We ran r2SCAN on Y4CoAg3 (P4/mmm) and found that its bulk modulus is 72 GPa.

We ran r2SCAN on trigonal Ce1 Li3 Sb2 (P-3m1) and found that its bulk modulus is 43 GPa.

We ran r2SCAN on NiPt2Si2 (P-1) and found that its bulk modulus is 199 GPa.

When tetragonal Ba2 Bi1 Ge3 Zn4 (P-4m2) is calculated with r2SCAN, the bulk modulus is 56 GPa.